DFT results

rVV10 gives HfCo$_{4}$Ge$_{6}$ (space group I-42m) (remark: doubtful: the average over energy may be far from the value at the Fermi level itself, and can even change the other way) an electronic DOS in a window of about ±0.4 eV centered on the Fermi energy of 0.519 states/eV per atom.
r²SCAN gives Mn3Zn11 (space group Immm) (-1% biaxial strain in the (001) plane) an electronic DOS in a window of about ±0.4 eV centered on the Fermi energy of 0.345 states/eV per atom, a spin polarization around the Fermi energy of -35.99 % and a max. atomic spin moment m$_{s}$ of 3.869 μ_B.
PBEsol gives WAlO$_{4}$ (space group C2/m) an electronic DOS in a window of about ±0.4 eV centered on the Fermi energy of 0.398 states/eV per atom and an energy relative to the P21/c ordering of 22.12 meV atom⁻¹.
r²SCAN predicts that MnRh (space group Pm-3m) (spins up-up-down) has an electronic DOS in a window of about ±0.4 eV centered on the Fermi energy of 0.787 states/eV per atom, a spin polarization around the Fermi energy of 11.59 %, a max. atomic spin moment m$_{s}$ of 3.869 μ_B and an energy relative to the solution from a ferromagnetic initial guess of 32.00 meV per Mn atom. In experiments on MnRh (tetragonal CuAu (L1_0) type, P4/mmm), the ordered moment is 2.3 μB (for Mn, 77 K, neutron diffraction).
PBEsol gives LaY$_{3}$Si$_{4}$ (space group Cm) (44% unlike-species pairs, Cm ordering) an electronic DOS in a window of about ±0.4 eV centered on the Fermi energy of 0.606 states/eV per atom and a configurational energy relative to the ordered Amm2 structure containing 39% unlike pairs of -7.317 meV atom⁻¹.
r²SCAN predicts that Ta$_{3}$Cr$_{3}$C$_{2}$N$_{4}$ (space group P3m1) has an electronic DOS in a window of about ±0.4 eV centered on the Fermi energy of 0.363 states/eV per atom, a spin polarization around the Fermi energy of 26.65 % and a max. atomic spin moment m$_{s}$ of 2.645 μ_B.
PBEsol+D3(BJ) gives CuGaS$_{2}$ (copper gallium sulfide) (space group F-43m) an electronic DOS in a window of about ±0.4 eV centered on the Fermi energy of 0.253 states/eV per atom.
mBEEF gives Ru$_{6}$Al$_{5}$Pb (space group Cmmm) an electronic DOS in a window of about ±0.4 eV centered on the Fermi energy of 0.709 states/eV per atom.
HSE06 predicts that In$_{2}$GaAs$_{3}$ (space group C2/m) (external pressure of 4 GPa) has an electronic DOS in a window of about ±0.4 eV centered on the Fermi energy of 0.230 states/eV per atom.
r²SCAN predicts that Ba4Co4SiGe3 (space group I4mm) (+1% biaxial strain in the (001) plane, other dimensions held) has an electronic DOS in a window of about ±0.4 eV centered on the Fermi energy of 0.716 states/eV per atom, an E$_{strain}$ of 1.689 meV atom⁻¹ and an average of the two in-plane principal stresses (tension taken as positive) of 1.027 GPa.
PBEsol predicts that ScCo$_{2}$C (space group P6$_{2}$22) (external pressure of 5 GPa) has an electronic DOS in a window of about ±0.4 eV centered on the Fermi energy of 0.843 states/eV per atom.
PBEsol predicts that Hf4AlC3 (space group P63/mmc) (+0.5% biaxial strain in the (11-20) plane) has an electronic DOS in a window of about ±0.4 eV centered on the Fermi energy of 0.227 states/eV per atom, an E$_{strain}$ of 0.712 meV atom⁻¹ and an average of the two in-plane principal stresses (tension taken as positive) of 1.957 GPa.
HSE06 predicts that ordered Pd$_{5}$Se$_{0.5}$S$_{3.5}$ (space group P1) (+2% [010] uniaxial strain, lateral dimensions fixed) has an electronic DOS in a window of about ±0.4 eV centered on the Fermi energy of 0.327 states/eV per atom.
HSE06 predicts that Mg$_{4}$La$_{2}$AuAg (space group Amm2) (44% unlike-species pairs, Amm2 ordering) has an electronic DOS in a window of about ±0.4 eV centered on the Fermi energy of 0.486 states/eV per atom.
PBEsol gives NbHfO4 (space group C2/m, No. 12) (at the lattice parameters of HfVO4) an electronic DOS in a window of about ±0.4 eV centered on the Fermi energy of 0.442 states/eV per atom.
LDA (VWN) predicts that Ti$_{5}$CrMn$_{6}$ (space group Immm) (+3% uniaxial deformation along [010]) has an electronic DOS in a window of about ±0.4 eV centered on the Fermi energy of 0.991 states/eV per atom.
rev-vdW-DF2 predicts that Hf$_{2}$Ta$_{2}$S$_{5}$Se$_{3}$ (space group P3m1) (external pressure of 1.5 GPa) has an electronic DOS in a window of about ±0.4 eV centered on the Fermi energy of 0.351 states/eV per atom.
WC predicts that TaTi$_{3}$SiC$_{2}$ (space group Cmcm) has an electronic DOS in a window of about ±0.4 eV centered on the Fermi energy of 0.417 states/eV per atom.
GFN1-xTB (tight binding) gives Ge3Si6C5 (space group R3m) (remark: doubtful: it relaxed to a cell whose proportions differ from the given one's by over 8%) an electronic DOS in a window of about ±0.4 eV centered on the Fermi energy of 0.294 states/eV per atom.
vdW-DF-cx gives ZrPt$_{3}$Se$_{5}$Te$_{3}$ (space group P3m1) an electronic DOS in a window of about ±0.4 eV centered on the Fermi energy of 0.321 states/eV per atom.
r²SCAN predicts that MgMnCu$_{4}$Al$_{2}$ (space group P4/mmm) (remark: not the ground state) has an electronic DOS in a window of about ±0.4 eV centered on the Fermi energy of 0.278 states/eV per atom and a max. atomic spin moment m$_{s}$ of 3.834 μ_B.
PBEsol predicts that Sc2Hf5ZrN8 (space group I4/mmm) (-2% biaxial strain in the (110) plane) has an electronic DOS in a window of about ±0.4 eV centered on the Fermi energy of 0.273 states/eV per atom, an E$_{strain}$ of 20.48 meV atom⁻¹ and an average of the two in-plane principal stresses (tension taken as positive) of -15.07 GPa.
r²SCAN predicts that Fe$_{3}$Pt$_{8}$ (space group C2/m) has an electronic DOS in a window of about ±0.4 eV centered on the Fermi energy of 0.743 states/eV per atom, a spin polarization around the Fermi energy of -17.94 %, an arithmetic mean of the Voigt and Reuss shear moduli of 80.42 GPa, a polycrystalline Young's modulus (Hill) of 216.9 GPa, a max. atomic spin moment m$_{s}$ of 3.506 μ_B and a Poisson's ratio (Hill) of 0.349.
BEEF-vdW gives Ta2WMoCo8 (space group P3m1) an electronic DOS in a window of about ±0.4 eV centered on the Fermi energy of 1.448 states/eV per atom, a spin polarization around the Fermi energy of -17.97 % and a max. atomic spin moment m$_{s}$ of 1.279 μ_B.